First-principles data

Within HSE06+D3(BJ), an O vacancy near the a-HfO2/monolayer-MoS2 interface (d = 4.3 Å from interface 2 into a-HfO2, local coordination 4 × Hf) (remark: one site in one model; this method missed its lab check) is found to have an A_iso(177Hf) of the atom with the highest spin population, q = +1 of 117.9 MHz.